DFT results

formula	space group	functional	highest polar LO phonon frequency [cm^-1]
Ti3Ni4Sb4	I-42m	r2SCAN meta-GGA	296
MgScO(BO₃)	Pmc2₁	r2SCAN meta-GGA	1424
SrGd₂O₄	Pnma	GGA-PBEsol	595
Rb2S5	P212121	r2SCAN and r2SCAN+rVV10	505
La3AsS6	Cmc21	r2SCAN and r2SCAN+rVV10	366
Sr₆CdHf(BO₃)₆	R3̄	r2SCAN meta-GGA	1372
Ba4Zr3O10	I4/mmm	r2SCAN meta-GGA	685
GaGeMoO6	P42nm	r2SCAN+U and HSE06	812
YPSe2S2	P-1	r2SCAN and r2SCAN+rVV10	547
SrVO₃Cl	Pnma	r2SCAN meta-GGA	1041
bismuth ferrite	R3m	PBEsol+U	623
Ca₃BiP	Pnma	r2SCAN and r2SCAN+rVV10	345
RhGeSbO₆	P3̄1c	r2SCAN meta-GGA	730
CaMgGe₂O₆	C2/c	r2SCAN meta-GGA	886
orthorhombic barium bromide	-	r2SCAN and r2SCAN+rVV10	171
lanthanum dioxymonocyanamide	P3̄m1	r2SCAN meta-GGA	2190